Simulation summary

| compound | case | method | remark | LUMO level of the upper half of the slab relative to vacuum [eV] |
|---|---|---|---|---|
| restructured a-Si₃N₄ bearing F and NH, with 3.4 N nm⁻² each replaced by 3 F | surface unit cell of 1.16 nm² | r2SCAN+rVV10 | a rebuilt layer, which a real surface needn't reach; one patch of a glass that a learned potential made | -2.02 |